We ran DFT (r2SCAN) on hexagonal Zn₄InGaO₇ (P6₃/mmc) and found that its highest mode slope is 5.7 cm-1/GPa, its highest mode Gruneisen parameter is 1.46, its least Gruneisen parameter of modes from 50 cm-1 is -1.8 and its bulk modulus is 164 GPa.

When hexagonal Sr₅P₃F (P6₃/mcm) is calculated with r²SCAN+rVV10, the highest mode slope is 6.6 cm-1/GPa, the highest mode Gruneisen parameter is 1.19, the least Gruneisen parameter of modes from 50 cm-1 is 0.5 and the bulk modulus is 48 GPa.

When tetragonal LaRh₂B₂C (I4/mmm) is calculated with DFT (r2SCAN), the highest mode slope is 6.4 cm-1/GPa, the highest mode Gruneisen parameter is 1.05, the least Gruneisen parameter of modes from 50 cm-1 is 1.05 and the bulk modulus is 197 GPa.

When tetragonal Ba₃Lu₂O₇ (I4/mmm) is calculated with DFT (r2SCAN), the highest mode slope is 10.3 cm-1/GPa, the highest mode Gruneisen parameter is 1.98, the least Gruneisen parameter of modes from 50 cm-1 is 0.6 and the bulk modulus is 102 GPa.

We ran DFT (r2SCAN) on hexagonal Eu₂IrGa₃ (P6₃/mmc) and found that its highest mode slope is 3.5 cm-1/GPa, its highest mode Gruneisen parameter is 1.24, its least Gruneisen parameter of modes from 50 cm-1 is 0.5 and its bulk modulus is 77 GPa.

We ran DFT (r2SCAN) on triclinic CuSnF₆ (P-1) and found that its highest mode slope is 0.1 cm-1/GPa, its highest mode Gruneisen parameter is 0.00, its least Gruneisen parameter of modes from 50 cm-1 is -0.3 and its bulk modulus is 23 GPa.

We ran DFT (r2SCAN) on monoclinic Ga₄SnO₈ (C2/m) and found that its highest mode slope is 5.4 cm-1/GPa, its highest mode Gruneisen parameter is 1.09, its least Gruneisen parameter of modes from 50 cm-1 is -0.81 and its bulk modulus is 157 GPa.

When rhombohedral Gd₆BiO₁₂ (R-3) is calculated with DFT (r2SCAN), the highest mode slope is 6.1 cm-1/GPa, the highest mode Gruneisen parameter is 1.45, the least Gruneisen parameter of modes from 50 cm-1 is 1.0 and the bulk modulus is 147 GPa.

We ran DFT (r2SCAN) on orthorhombic ZrMoGe (Pnma) and found that its highest mode slope is 2.9 cm-1/GPa, its highest mode Gruneisen parameter is 1.74, its least Gruneisen parameter of modes from 50 cm-1 is 1.1 and its bulk modulus is 178 GPa.

We ran DFT (r2SCAN) on alpha-Sr₂Cu(BO₃)₂ and found that its highest mode slope is 6.1 cm-1/GPa, its highest mode Gruneisen parameter is 0.36, its least Gruneisen parameter of modes from 50 cm-1 is -1.6 and its bulk modulus is 77 GPa.

When tetragonal BaNb₄O₆ (P4/mmm) is calculated with DFT (r2SCAN), the highest mode slope is 2.5 cm-1/GPa, the highest mode Gruneisen parameter is 0.88, the least Gruneisen parameter of modes from 50 cm-1 is -0.59 and the bulk modulus is 199 GPa.

We ran r²SCAN+U on 2H-BaNiO₃ (P6₃/mmc) and found that its highest mode slope is 5.0 cm-1/GPa, its highest mode Gruneisen parameter is 0.76, its least Gruneisen parameter of modes from 50 cm-1 is 0.2 and its bulk modulus is 98 GPa.

We ran DFT (r2SCAN) on hexagonal Y₅Pb₃ (P6₃/mcm) and found that its highest mode slope is 4.2 cm-1/GPa, its highest mode Gruneisen parameter is 1.34, its least Gruneisen parameter of modes from 50 cm-1 is 1.1 and its bulk modulus is 61 GPa.

We ran r²SCAN+U on trigonal YCrTeO₆ (P-31c) and found that its highest mode slope is 4.7 cm-1/GPa, its highest mode Gruneisen parameter is 1.00, its least Gruneisen parameter of modes from 50 cm-1 is -0.62 and its bulk modulus is 157 GPa.

We ran DFT (r2SCAN) on tetragonal CaNi₂Si₂ (I4/mmm) and found that its highest mode slope is 4.3 cm-1/GPa, its highest mode Gruneisen parameter is 1.35, its least Gruneisen parameter of modes from 50 cm-1 is 1.19 and its bulk modulus is 113 GPa.

We ran DFT (r2SCAN) on Nb5Ge3 (I4/mcm) and found that its highest mode slope is 2.9 cm-1/GPa, its highest mode Gruneisen parameter is 1.68, its least Gruneisen parameter of modes from 50 cm-1 is 1.2 and its bulk modulus is 188 GPa.

We ran DFT (r2SCAN) on GeSi7O16 (P3121) and found that its highest mode slope is -0.3 cm-1/GPa, its highest mode Gruneisen parameter is -0.01, its least Gruneisen parameter of modes from 50 cm-1 is -0.3 and its bulk modulus is 41 GPa.

When tetragonal BeCdSn₂As₄ (I-4) is calculated with r²SCAN+rVV10, the highest mode slope is 14.1 cm-1/GPa, the highest mode Gruneisen parameter is 1.86, the least Gruneisen parameter of modes from 50 cm-1 is -1.5 and the bulk modulus is 64 GPa.

When cubic ordered InAs₀.₈₇₅P₀.₁₂₅ (F-43m) is calculated with r²SCAN+rVV10, the highest mode slope is 7.1 cm-1/GPa, the highest mode Gruneisen parameter is 1.46, the least Gruneisen parameter of modes from 50 cm-1 is -2.2 and the bulk modulus is 61 GPa.

We ran DFT (r2SCAN) on tetragonal Cu₂HgO₄ (I4₁/amd) and found that its highest mode slope is 2.5 cm-1/GPa, its highest mode Gruneisen parameter is 0.23, its least Gruneisen parameter of modes from 50 cm-1 is -0.5 and its bulk modulus is 60 GPa.

When trigonal Pr₃Al₄Si₆ (P-3m1) is calculated with DFT (r2SCAN), the highest mode slope is 6.4 cm-1/GPa, the highest mode Gruneisen parameter is 1.35, the least Gruneisen parameter of modes from 50 cm-1 is 0.53 and the bulk modulus is 81 GPa.

When Sr2ScCrAsO3 (P4/nmm) is calculated with DFT (r2SCAN), the highest mode slope is 4.5 cm-1/GPa, the highest mode Gruneisen parameter is 0.60, the least Gruneisen parameter of modes from 50 cm-1 is 0.27 and the bulk modulus is 87 GPa.

We ran DFT (r2SCAN) on orthorhombic ZrSi₂ (Pnma) and found that its highest mode slope is 4.1 cm-1/GPa, its highest mode Gruneisen parameter is 1.25, its least Gruneisen parameter of modes from 50 cm-1 is 0.5 and its bulk modulus is 116 GPa.

When trigonal KNaTeO₃·3H₂O (P31c) is calculated with DFT (r2SCAN), the highest mode slope is 3.1 cm-1/GPa, the highest mode Gruneisen parameter is 0.03, the least Gruneisen parameter of modes from 50 cm-1 is -0.21 and the bulk modulus is 29 GPa.